First-principles data

With HSE06-D3(BJ)//r2SCAN+rVV10, we obtain for the reaction O-SiMe3* + BCl3 → O-BCl2* + SiMe3Cl (inhibitor's displacement; following O-H* + SiMe3(NMe2) → O-SiMe3* + HNMe2; the grafted Si is bonded to one O of the surface) on hydroxylated (101) surface of α-cristobalite SiO2, 4.9 OH nm⁻², all single silanols (1.63 nm² slab cell) (remark: not checked against measurements) an E_ads before reaction (negative = bound) of -0.70 eV, a ΔE_rxn from the separated reactants to the separated products of -0.29 eV, a reaction energy ΔE, separated reactants → adsorbed products (before desorption) of -0.92 eV and a desorption energy of the gaseous product of 0.62 eV.

Calculations on the first intermediate of aqueous Si-N bond cleavage by H2O, assisted by HF, in Si(NH2)2(OH)-NHSiH3 (silicon nitride cluster model) (3 further explicit waters, etchant at 1 mol/L, associative path; at this point: adduct) with B3LYP-D4/C-PCM yield an interatomic distance r(Si-N) for the bond to the departing group of 1.739 angstrom.

With rev-vdW-DF2 on r2SCAN+rVV10 geometries, we obtain for the reaction Si-O + H2 → Si-H + H-O of one molecule with one Si-O bond in organosilicate glass (SiCOH) with CH3/Si = 1/3 (Si30C10O55H30 model) (mean value for 3 representative bonds) (remark: the same calculation in r2SCAN+rVV10 missed its lab check on reaction energies; the glass is a bond-switching model) an energy of reaction from the separated gas molecule and glass, negative when energetically favored of 1.31 eV.

With r²SCAN, we obtain for an In atom (bonded to 6 O; 3.15 Å from the defect) at interstitial H (charge -1; as H on metal; nearest metals Zn at 1.7 Å, In at 2.0 Å, Ga at 2.7 Å, In at 3.2 Å and In at 3.3 Å) in In-Ga-Zn oxide (amorphous, 2:1:1 metal atomic ratio) (remark: such values missed their lab check, which had only other elements; a learned potential made the glass; usually not the lowest form at this charge) a ¹¹⁵In NMR quadrupolar coupling parameter C_Q of 207 MHz and a η (EFG) of 0.85.

With HSE06-D3(BJ)//r2SCAN+rVV10, we obtain for the etch step (*Si)2Si(OH)2 + H2O(g) → (*Si)Si(OH)3 + *SiH (H2O breaking the Si-Si back bond; once the site has reacted with 1 H2O) on Si(100)-(2×1) surface with every surface dimer terminated by one H per atom (lateral cell area of 1.18 nm²) (remark: r2SCAN+rVV10 missed its lab check on barriers) an activation energy from the adsorbed state of 1.31 eV, a transition state energy with respect to the separated reactants of 0.85 eV and an E_a,rev of 1.57 eV.

Calculations on the reaction [C4H12NSi]* + Ru(tmm)(CO)3 → [C4H12NSi]Ru(tmm)(CO)2* + CO (Ru(tmm)(CO)3 = tricarbonyl(trimethylenemethane)ruthenium) at a full inhibitor layer of bis(dimethylamino)dimethylsilane (bound by SiMe2(NMe2)2 + H* → SiC4H12N* + C2H7N; 1.8 per nm²), less one molecule per cell, on a-Al2O3 (7.2 OH/nm²) (1.11 nm² slab cell, gas phase at 10 Pa) with transition-state theory on ωB97M-V//r2SCAN+rVV10 (remark: not checked against measurements; an unconfirmed saddle; one patch of a glass that a learned potential made; the slab has a lower form; with estimated vibrations) yield a log10(net TOF / s⁻¹) at 150 °C, without competing reactions of -14.9, a log10(net TOF / s⁻¹) at 250 °C, without competing reactions of -12.1 and a log10(net TOF / s⁻¹) at 350 °C, without competing reactions of -10.2.

Calculations on the gas-phase reaction Si(CH3)2(N(CH3)2)2 + SiH3OH → Si(CH3)2(OSiH3)(N(CH3)2) + HN(CH3)2 (second reactant: a molecular model of a lone silanol, in its smallest model; surface modeled: silica) with ωB97X-D3(BJ) yield an entropy of reaction at 298 K and 1 bar of 10.3 J/(mol K) and a zero-point energy correction to the reaction enthalpy of 5.5 kJ mol⁻¹.

Calculations on the second transition state in the aqueous cleavage of the Si-N bond of Si(OSiH3)2(NH2)-NHSiH3 (a cluster model of silicon oxynitride) by acid hydrolysis with H3O⁺ (3 further explicit waters, etchant at 1 mol/L, associative path; at this point: H transfer) with ωB97M-V/SMD//B3LYP-D4 yield a Si-N WBO (bond to leaving group) of 0.77, a partial charge on the central Si from IAO population analysis of 1.81 e and an IAO charge on the leaving N of -1.16 e.

Calculations on SiCl2 on Ru(0001)-(1×1)-H with H in fcc hollow sites (non-dissociative adsorption, θ = 0.99 nm⁻²) with r2SCAN+rVV10 (remark: not checked against measurements; a lower site may have been missed; a bond of the surface opens) yield an adsorption energy, negative when adsorption is favourable of -2.46 eV.

With ωB97X-D3(BJ), we obtain for gaseous WHF5⁻ (doublet, anion of: pentafluorohydridotungsten) a Hirshfeld charge on W of 0.57 e, a Hirshfeld charge on H of -0.18 e, a minimum Hirshfeld charge on a single F atom of -0.34 e, a max. Hirshfeld charge on one F atom of -0.23 e, a Hirshfeld ρ_s(W) of 0.81 and a Hirshfeld ρ_s(H) of 0.01.

With harmonic transition-state theory on rev-vdW-DF2, we obtain for *CH3CHC → *CH3CC + *H on the Al/Co-terminated CoAl(110) facet (remark: this method missed its lab check on barriers) a lg(k_fwd/s⁻¹) at 200 °C of 6.9, a lg(k_fwd/s⁻¹) at 300 °C of 8.1, a lg(k_fwd/s⁻¹) at 400 °C of 9.0 and a log10 k_b (s⁻¹ per site, unit coverages) at 300 °C of 4.8.

Calculations on an isolated [111] nanowire with a diameter of 0.56 nm, made of gold (Au) in Fm-3m (10-atom repeat unit) with PBEsol on rescaled r2SCAN geometries (remark: partly reconstructed from the ideal cut) yield a density of states at the Fermi level of 0.259 states/(eV atom).

Calculations on the Cu-Al compound CuAl in C2/m (0.2 at% Cu above stoichiometry, axes chosen so that β = 125°) with RPBE + transition-state theory with r2SCAN vibrations (remark: the same calculation in r2SCAN missed its lab check on diffusion in compounds; leaves out a mechanism that could be faster; a lower path may exist) yield a -d ln D/d(1/k_BT) at 300 °C, D being the net-transport (not tracer) diffusivity of Cu along b of 1.57 eV, a log₁₀(D_b / cm² s⁻¹) for net Cu transport at 100 °C (non-tracer) of -21.9, a log₁₀(D_b / cm² s⁻¹) for net Cu transport at 300 °C (non-tracer) of -14.7 and a log₁₀(D_b / cm² s⁻¹) for net Cu transport at 400 °C (non-tracer) of -12.7.

With PBEsol on r2SCAN geometries, we obtain for interstitial Pb in organosilicate glass (SiCOH) with a CH3/Si ratio of 2/3 (+1 charge state, Fermi level at the middle of the gap, averaged over supercells using the most stable site in each) (remark: not checked against measurements; the glass is a bond-switching model) a solution energy referenced to bulk Pb of 2.30 eV and an E_sol (ref. free Pb atom) of -1.04 eV.

With r²SCAN, we obtain for an O atom (bonded to 2 In and 2 Ga; to 1 In and 2 Ga without the defect; 2.69 Å from the defect) at interstitial H (charge -1; as H on metal; nearest metals Ga at 1.7 Å, Zn at 1.7 Å, In at 3.0 Å, Ga at 3.0 Å and In at 3.2 Å) in amorphous In-Ga-Zn oxide (In:Ga:Zn = 2:2:1) (remark: such values missed their lab check; a learned potential made the glass; usually not the lowest form at this charge; includes a lasting rearrangement of the glass) a C_Q(¹⁷O) of 3.07 MHz and a η (EFG) of 0.64.

With rev-vdW-DF2, we obtain for the cleavage of Si(CH3)(OC(CH3)(CHC(CH3)(O))) adsorbed on Ni(111) into surface-bound SiOC(CH3)(CHC(CH3)(O)) and CH3 fragments (remark: this method missed its lab check) an E_a from the adsorbed reactant of 1.47 eV.

With ωB97M-V//ωB97X-D3(BJ), we obtain for the gas-phase reaction WHF⁻ → WH + F⁻ (remark: not checked against measurements; a ground state's spin is unsure) a dissociation energy at 0 K of 3.63 eV.

Calculations on SiClI* ⟶ SiI* + Cl* at the Si-terminated (011) facet of PtSi (lattice constants b < a < c) with r2SCAN+rVV10//rev-vdW-DF2 (remark: the same calculation in rev-vdW-DF2 missed its lab check) yield an E_a from the adsorbed reactant of 0.27 eV.

With r2SCAN molecular dynamics, we obtain for the recoil ejection of Cl from the surface of initially bare TiN(100), then modified (N replaced by 3 Cl: 2.8 per nm²) (outermost Cl atom with 2 Cl-Ti bonds to the surface, 6.832 eV recoil along the outward surface normal, 0.71 nm² cell, 0 K, single trajectory) (remark: the fragment may still share charge with the slab where its flight was stopped) a potential energy change ΔV at 75.65 fs along the trajectory of 4.02 eV, a potential energy change ΔV at 93.2 fs along the trajectory of 4.37 eV and a potential energy change ΔV at 109.17 fs along the trajectory of 4.53 eV.

Calculations on the gas-phase dissociative ionization e⁻ + SH(NEt2) → SH + NEt2⁺ (rearranged) + 2 e⁻ with CCSD(T)//ωB97X-D3(BJ) (remark: not checked against measurements) yield a thermochemical threshold E_th(0 K) of 7.62 eV.

With ωB97M-V//ωB97X-D3(BJ), we obtain for gaseous CF3C(O)OC(O)CF2 (remark: not checked against measurements) an adiabatic electron affinity (EA_a) of 2.60 eV.

With r2SCAN+rVV10, we obtain for the reaction Si-O + H2 → Si-H + H-O of one molecule with one Si-O bond in fluorinated silicate glass (SiOF) containing 7 at.% F (Si36F8O68 cell) (one representative site, d(Si–O) = 1.62 Å, ∠Si–O–Si = 128°, attacked Si bound to 4 O, leaving O to 2 Si) (remark: barely checked against measurements; the glass is a bond-switching model; probably about 0.2 eV too low, to judge by coupled cluster on molecules; a higher saddle may lie on the way) an E_TS (vs. free gas + empty glass) of 2.69 eV and an activation energy relative to the molecule's lowest-energy state next to the bond of 2.82 eV.

Calculations on an antimony-for-silicon substitution (Sb_{Si}) in ordered Ge0.25Si0.75 in P-4m2 (ordered alloy, Wyckoff 2g, site coordination 2 Si + 2 Ge, d_avg = 2.38 Å) with r²SCAN (remark: may be far off, from a poor partition) yield an antimony Bader net charge at a total defect charge of +1 of -0.19 e.

With r²SCAN, we obtain for a suspended (111)-oriented film, 1.15 nm in thickness, of elemental tantalum (Ta) in Im-3m (d = 12 ML, current parallel to [1-21], T = 300 K) (remark: not checked against measurements; magnetic here, unlike the bulk, perhaps spuriously; functionals differ widely on its moments) a ballistic conductance divided by width (G_b/W) of 5.82 G₀/nm, a conductance per unit cross-section in the ballistic limit of 0.394 ×10¹⁵ S/m², a ratio of ballistic conductance per cross-sectional area to that of the bulk of 0.229, a conductivity relative to bulk at the same constant relaxation time of 0.0881 and a proportion of the ballistic conductance G_bal in the spin channel with the higher transmission of 50 %.